compound & case & theory & remark & calculated mean energy of the majority-spin Pb s level in the gap relative to the VBM [eV] & calculated lowest energy of the majority-spin Pb s-like state in the forbidden gap, measured from the valence-band maximum [eV] & calculated upper edge of the majority-spin lead s level in the band gap above the valence-band maximum [eV] & electron filling of the spin-majority Pb s-derived gap level [%] & Pb weight of the majority-spin Pb s gap level [%] \\
\hline
heavily lead-doped GaN (P63mc, 2.78% of the gallium replaced, 1.2×10²¹ dopant atoms/cm³) & neutral dopants in a periodic supercell, undoped r2SCAN lattice parameters, without SOC & LAK on r²SCAN geometries & not checked against measurements & 2.08 & 1.77 & 2.15 & 100 & 32 \\
heavily lead-doped β-Ga₂O₃ (C2/m) with dopants occupying 4.17% of the gallium sites (1.6×10²¹ atoms/cm³) & periodic supercell, dopant charge state q = 0, site next to 6 O, undoped r2SCAN cell parameters, site point group m, SOC not included & TASK on r²SCAN geometries & not checked against measurements; another form is close in energy, and other methods may prefer it & 2.51 & 2.33 & 2.58 & 100 & 39 \\